Calculated properties

When the neutral phosphorus vacancy in cristobalite-type PNO [#24] (48 atoms per supercell, pure elements as reference) is calculated with vdW-DF (remark: doubtful: it includes the strain energy of another functional's geometry), the defect formation energy is 7.05 eV. We ran vdW-DF-C09 on a neutral gallium-on-arsenic antisite (site 4 of 4) in ordered Ga$_{0.25}$Al$_{0.75}$As [#156] (32 atoms per supercell, pure elements as reference) (remark: doubtful: it includes the strain energy of another functional's geometry) and found that its defect formation energy is 2.73 eV. We ran vdW-DF2 on the neutral oxygen vacancy (site 2 of 3) in BaScAsO$_{5}$ [#15] (32 atoms per supercell, pure elements as reference) (remark: doubtful: it includes the strain energy of another functional's geometry) and found that its defect formation energy is 2.59 eV. When the neutral silver vacancy (site 3 of 3) in Ca$_{2}$Ag$_{4}$ZnGa$_{3}$ [#115] (30 atoms per supercell, pure elements as reference) is calculated with DFT (LDA) (remark: doubtful: it includes the strain energy of another functional's geometry), the defect formation energy is 0.93 eV. We ran vdW-DF3-opt2 on the neutral rubidium vacancy (7-fold site) in Rb$_{2}$AgPS$_{4}$ [#2] (32 atoms per supercell, pure elements as reference) (remark: doubtful: it includes the strain energy of another functional's geometry) and found that its defect formation energy is 3.46 eV. When a neutral Te vacancy (next to 2 Cd and 2 Zn) in CdZn3STe3 [Pmm2] (32-atom cell, from the pure elements) is calculated with r2SCAN+SOC (remark: doubtful: it includes the strain energy of another functional's geometry), the defect formation energy is 2.10 eV. We ran DFT-HSE06 on a neutral zinc-on-lanthanum antisite in LaZn$_{2}$Al$_{2}$ [#139] (25 atoms per supercell, pure elements as reference) (remark: doubtful: it includes the strain energy of another functional's geometry) and found that its defect formation energy is 4.06 eV. When a neutral As vacancy (next to 1 Al and 3 Ga) in Ga3Al5P4As4 [R3m] (48-atom cell, from the pure elements) is calculated with DFT-r2SCAN, the defect formation energy is 3.76 eV. We ran MACE-MPA-0 (machine-learned potential) on a neutral Ag vacancy in Ba2CoAgN [P4/mmm] (30-atom cell, from the pure elements) and found that its defect formation energy is 0.35 eV. We ran SevenNet-0+D3(BJ) (machine-learned potential) on the neutral mercury vacancy (next to 4 Te) in ordered HgS$_{0.2}$Se$_{0.2}$Te$_{0.6}$ [#8] (30 atoms per supercell, pure elements as reference) and found that its defect formation energy is 0.56 eV. When a neutral manganese-on-palladium antisite in MnPdO$_{4}$ [#14] (36 atoms per supercell, pure elements as reference) is calculated with DFT-PBEsol (remark: doubtful: it relaxed to a cell whose proportions differ from the given one's by over 8%), the defect formation energy is -3.94 eV. We ran DFT-PBEsol on a neutral gold-on-tin antisite (8-fold site) in Ca$_{3}$Au$_{8}$Sn$_{3}$ [#2] (28 atoms per supercell, pure elements as reference) and found that its defect formation energy is 0.38 eV. When the neutral cadmium vacancy (site 2 of 3) in Cd$_{3}$Hg$_{3}$SeTe$_{5}$ [#156] (36 atoms per supercell, pure elements as reference) is calculated with AM05 (remark: doubtful: it includes the strain energy of another functional's geometry), the defect formation energy is 2.40 eV. We ran MACE-MPA-0 (machine-learned potential) on a neutral Sn-on-Cu antisite in PdCuSn2 [P-3m1] (36-atom cell, from the pure elements) and found that its defect formation energy is 0.71 eV. When neutral interstitial palladium in IrPd$_{3}$Ni$_{4}$Si$_{8}$ [#8] (32 atoms per supercell, pure elements as reference) is calculated with DFT-PBEsol, the defect formation energy is 0.22 eV. When the neutral hydrogen vacancy (9-fold site) in BaTiH$_{4}$ [#166] (42 atoms per supercell, pure elements as reference) is calculated with DFT-PBEsol, the defect formation energy is 0.49 eV.